{"formula": "gas-phase reaction ScFCl2 → ScCl2 + F", "xc": "a collision-limit estimate on PBE0-D3(BJ)", "remark": "not checked against measurements", "upper bound on log10(k∞/s⁻¹) at 200 °C": -53.3, "upper bound on log10(k∞/s⁻¹) at 300 °C": -41.1, "upper bound on log10(k∞/s⁻¹) at 400 °C": -32.5}
{"formula": "the gas-phase reaction Ti(OMe)4(NMe3) → Ti(OMe)4 + NMe3", "xc": "a collision-limit estimate on ωB97M(2)//PBE0-D3(BJ)", "remark": "not checked against measurements; at the collision or kT/h limit", "upper bound on log10(k∞/s⁻¹) at 300 °C": 13.1}